Calculated properties

[r²SCAN+rVV10] otherwise clean InN(10-10) surface, reaction H2(g) + C2H5* → H* + C2H6(g) (exchange with a surface group; the molecule's H atom bonds to the surface group's C atom, and the rest of the molecule stays on the surface) at a surface In atom, H bonded to a neighbouring N, A = 1.61 nm² per cell: H-C distance at the transition state (a bond that the reaction forms) = 1.48 Å, H-H distance at the transition state (a bond that the reaction breaks) = 0.99 Å, In-C distance at the transition state (a bond that the reaction breaks) = 2.36 Å, lower bound on the transition state's imaginary frequency = 997 cm-1
[r²SCAN+rVV10] α-cristobalite SiO2(101) with 4.9 single Si-OH groups per nm², reaction O-Mn(EtCp)* + H2 → O-MnH* + EtCpH (co-reactant's ligand exchange; following O-H* + Mn(EtCp)2 → O-Mn(EtCp)* + EtCpH; the grafted Mn is bonded to one O and one OH of the surface), surface cell area 1.63 nm²: H-C distance at the transition state (a bond that the reaction forms) = 1.32 Å, Mn-H distance at the transition state (a bond that the reaction forms) = 1.76 Å, H-H distance at the transition state (a bond that the reaction breaks) = 1.17 Å, Mn-C distance at the transition state (a bond that the reaction breaks, shortest of 5) = 2.34 Å, Mn-C distance at the transition state (a bond that the reaction breaks, longest of 5) = 3.12 Å, lower bound on the transition state's imaginary frequency = 926 cm-1
[r²SCAN+rVV10] hydroxylated β-Ga2O3(010), with 5.8 terminal OH and 5.8 bridging OH per nm², reaction O-H* + O-ZnEt* → (O)2Zn* + C2H6 (later ligand exchange; following O-H* + ZnEt2 → O-ZnEt* + C2H6; the grafted Zn is bonded to one O and two OH of the surface), 1.37 nm² cell: H-C distance at the transition state (a bond that the reaction forms) = 1.52 Å, Zn-O distance at the transition state (a bond that the reaction forms) = 2.39 Å, O-H distance at the transition state (a bond that the reaction breaks) = 1.16 Å, Zn-C distance at the transition state (a bond that the reaction breaks) = 2.14 Å, lower bound on the transition state's imaginary frequency = 890 cm-1
[r²SCAN+rVV10] hydroxylated m-ZrO2(-111) slab carrying 4.5 bridging OH groups per square nanometre, reaction O-AlEt2* + H2O → O-AlEt(OH)* + C2H6 (co-reactant's ligand exchange; following O-H* + AlEt3 → O-AlEt2* + C2H6; the grafted Al is bonded to two O of the surface), 1.33 nm² surface cell: H-C distance at the transition state (a bond that the reaction forms) = 1.46 Å, Al-O distance at the transition state (a bond that the reaction forms) = 1.94 Å, O-H distance at the transition state (a bond that the reaction breaks) = 1.18 Å, Al-C distance at the transition state (a bond that the reaction breaks) = 2.24 Å, lower bound on the transition state's imaginary frequency = 975 cm-1
[r²SCAN+rVV10] hydroxylated hexagonal La2O3(0001), with 10.0 OH per nm², reaction O-H* + ZnEt2 → O-ZnEt* + C2H6 (first ligand exchange), 1.20 nm² cell: H-C distance at the transition state (a bond that the reaction forms) = 1.54 Å, Zn-O distance at the transition state (a bond that the reaction forms) = 1.98 Å, O-H distance at the transition state (a bond that the reaction breaks) = 1.16 Å, Zn-C distance at the transition state (a bond that the reaction breaks) = 2.52 Å, lower bound on the transition state's imaginary frequency = 857 cm-1
[r²SCAN+rVV10] amorphous Ta2O5 with 4.7 OH per nm², reaction O-H* + O-AlMe(OiPr)* → (O)2Al(OiPr)* + CH4 (later ligand exchange; following O-H* + AlMe2(OiPr) → O-AlMe(OiPr)* + CH4; the grafted Al is bonded to one O and one OH of the surface), 1.27 nm² cell (remark: one patch of a glass that a learned potential made): H-C distance at the transition state (a bond that the reaction forms) = 1.45 Å, Al-O distance at the transition state (a bond that the reaction forms) = 1.88 Å, O-H distance at the transition state (a bond that the reaction breaks) = 1.22 Å, Al-C distance at the transition state (a bond that the reaction breaks) = 2.10 Å, lower bound on the transition state's imaginary frequency = 1081 cm-1
[r²SCAN+rVV10] hydroxylated monoclinic HfO2(-111) with 2.3 terminal and 2.3 bridging OH/nm², reaction O-H* + CoCp2 → O-Co(C5H5)* + CpH (first ligand exchange), surface cell area 1.31 nm²: H-C distance at the transition state (a bond that the reaction forms) = 1.35 Å, Co-O distance at the transition state (a bond that the reaction forms) = 1.88 Å, O-H distance at the transition state (a bond that the reaction breaks) = 1.31 Å, Co-C distance at the transition state (a bond that the reaction breaks, shortest of 5) = 2.17 Å, Co-C distance at the transition state (a bond that the reaction breaks, longest of 5) = 3.69 Å, lower bound on the transition state's imaginary frequency = 1008 cm-1